Q: What does DFT-LDA give for MoSeTe (No. 160) (-1% biaxial strain parallel to (0001))?
A: The atomic volume is 21.4 Å^3/atom.

Task: estimate the rev-vdW-DF2 result for NbSbBr (No. 156).
Answer: formation energy from the elements -0.37 eV/atom

Task: estimate the revPBE result for AgInSn (No. 8) (+2% biaxial strain parallel to (010)).
Answer: calculated band gap Eg 0.00 eV

Task: estimate the DFT (PBEsol) result for LiAgH2 (No. 166) (remark: without LO-TO splitting).
Answer: ω_max(Γ) 1705 cm⁻¹